Simulation summary

crystal  symmetry  method  result
Cs4CrAgAs2  Imm2  r2SCAN meta-GGA  maximum local moment m_max 3.73 μB; magnetisation μ0M 0.00 T; ferromagnetic stabilization energy relative to the lowest competing magnetic order -119 meV per magnetic atom
barium strontium tin oxide BaSrSnO₄  P4/nmm, tetragonal  HSE06 hybrid DFT  ΔHf -2.41 eV atom⁻¹